DFT results

MACE-MPA-0 (machine-learned potential) gives Pb3Sc4O9 (space group R-3) a mean atomic volume of 14.2 Å³ per atom. WC gives K₂SBr₆ (space group Fm-3m) (remark: doubtful) a harmonic mean of the directional hole effective masses of 0.938 m_0.